Calculated properties

Ge<sub>2</sub>Si<sub>3</sub> (I4<sub>1</sub>), point defect V<sub>Si</sub><sup>0</sup> (next to 2 Ge and 2 Si), 40-site supercell
functional: HSE06
calculated E<sub>LUMO</sub> − E<sub>HOMO</sub>: 0.000 eV

NbVO<sub>5</sub> (Pnma), point defect Ga<sub>V</sub>, 1 out of 4
functional: HSE06
calculated E<sub>LUMO</sub> − E<sub>HOMO</sub>: 0.000 eV
largest on-site spin moment: 0.468 Bohr magnetons

stannite-type Cu<sub>2</sub>ZnSnS<sub>4</sub>
functional: PBEsol
calculated E<sub>LUMO</sub> − E<sub>HOMO</sub>: 0.000 eV

Ga<sub>2</sub>SbBi (P-4m2), point defect Sn<sub>Bi</sub>, 1 out of 8
functional: mBEEF
calculated E<sub>LUMO</sub> − E<sub>HOMO</sub>: 0.000 eV

monoclinic ZrO<sub>2</sub>, point defect Rh<sub>Zr</sub>, 1 out of 8
functional: HSE06
calculated E<sub>LUMO</sub> − E<sub>HOMO</sub>: 1.929 eV
net spin magnetisation per cell: 1 Bohr magnetons
largest on-site spin moment: 0.601 Bohr magnetons

Pb<sub>2</sub>SeTe (P2/m)
functional: r²SCAN
calculated E<sub>LUMO</sub> − E<sub>HOMO</sub>: 0.734 eV

Nb<sub>3</sub>Al<sub>2</sub>C (P4<sub>1</sub>32)
functional: HSE06
calculated E<sub>LUMO</sub> − E<sub>HOMO</sub>: 0.000 eV

LaTiP2O8 (C2), Cl substituting for O (site 4 of 4), 1 in 32
functional: HISS
calculated E<sub>LUMO</sub> − E<sub>HOMO</sub>: 1.623 eV
net spin magnetisation per cell: 5 Bohr magnetons
largest on-site spin moment: 1.341 Bohr magnetons

GeSi11 (Fmm2)
functional: LDA
calculated E<sub>LUMO</sub> − E<sub>HOMO</sub>: 0.103 eV
calculated widest band gap in the vicinity of the Fermi level: 0.200 eV

Ca2RuAgO6 (R3)
functional: PBEsol
calculated E<sub>LUMO</sub> − E<sub>HOMO</sub>: 0.000 eV

RbCrSnSe<sub>4</sub> (Pm), point defect V<sub>Se</sub><sup>0</sup> (site 2 of 4), 28-site supercell
functional: HSE06
calculated E<sub>LUMO</sub> − E<sub>HOMO</sub>: 0.069 eV
net spin magnetisation per cell: 10 Bohr magnetons
largest on-site spin moment: 3.179 Bohr magnetons

ferroelectric LiNbO<sub>3</sub>, point defect Pt<sub>Li</sub>, 1 out of 14
functional: r2SCAN+rVV10
calculated E<sub>LUMO</sub> − E<sub>HOMO</sub>: 0.000 eV

CdIn<sub>2</sub>SnAs<sub>4</sub> (I-42m), point defect Pb<sub>Sn</sub>, 1 out of 4
functional: PBEsol
calculated E<sub>LUMO</sub> − E<sub>HOMO</sub>: 0.000 eV

In<sub>3</sub>PSb<sub>2</sub> (P3m1)
functional: HSE12s
calculated E<sub>LUMO</sub> − E<sub>HOMO</sub>: 0.000 eV

W<sub>3</sub>MoS<sub>7</sub>Te (P3m1), point defect As<sub>S</sub> (site 2 of 7), 1 out of 28
functional: SCAN+rVV10
calculated E<sub>LUMO</sub> − E<sub>HOMO</sub>: 0.000 eV

Li<sub>3</sub>SbNi<sub>2</sub>O<sub>6</sub> (C2/m), point defect Li<sub>i</sub><sup>0</sup>, 36-site supercell
functional: r2SCAN0
calculated E<sub>LUMO</sub> − E<sub>HOMO</sub>: 1.800 eV
net spin magnetisation per cell: 11 Bohr magnetons
largest on-site spin moment: 1.768 Bohr magnetons

CaAsP<sub>2</sub> (P-1), point defect V<sub>Ca</sub><sup>0</sup>, 32-site supercell
functional: HSE06
calculated E<sub>LUMO</sub> − E<sub>HOMO</sub>: 0.000 eV

Ag<sub>2</sub>InGaTe<sub>4</sub> (I-42m), point defect Pb<sub>In</sub>, 1 out of 4
functional: r2SCAN+rVV10
calculated E<sub>LUMO</sub> − E<sub>HOMO</sub>: 0.000 eV

Sr<sub>2</sub>NiPoO<sub>6</sub> (C2/m), point defect S<sub>O</sub> (5-fold site), 1 out of 18
functional: r²SCAN
calculated E<sub>LUMO</sub> − E<sub>HOMO</sub>: 0.095 eV

PtPdTe<sub>2</sub>Se<sub>2</sub> (Pc), point defect Br<sub>Te</sub> (next to 1 Pd, 2 Pt and 1 Se), 1 out of 8
functional: HSE06
calculated E<sub>LUMO</sub> − E<sub>HOMO</sub>: 0.000 eV

Cs<sub>2</sub>LiAlCl<sub>6</sub> (P-3m1), point defect Sn<sub>Al</sub>, x_Sn = 25%
functional: r2SCAN50
calculated E<sub>LUMO</sub> − E<sub>HOMO</sub>: 3.529 eV
net spin magnetisation per cell: 1 Bohr magnetons
largest on-site spin moment: 0.339 Bohr magnetons

Mg<sub>2</sub>HgSe<sub>3</sub> (Cc), point defect Tl<sub>Hg</sub>, 1 out of 6
functional: Hartree-Fock
calculated E<sub>LUMO</sub> − E<sub>HOMO</sub>: 5.422 eV

CdSe (Fm-3m)
functional: r2SCAN+D3(BJ)
calculated E<sub>LUMO</sub> − E<sub>HOMO</sub>: 0.020 eV

K<sub>3</sub>TaSeTe<sub>3</sub> (R3m), point defect Te<sub>Ta</sub><sup>0</sup>, 32-site supercell
functional: r2SCAN0
calculated E<sub>LUMO</sub> − E<sub>HOMO</sub>: 1.665 eV
net spin magnetisation per cell: 1 Bohr magnetons
largest on-site spin moment: 0.209 Bohr magnetons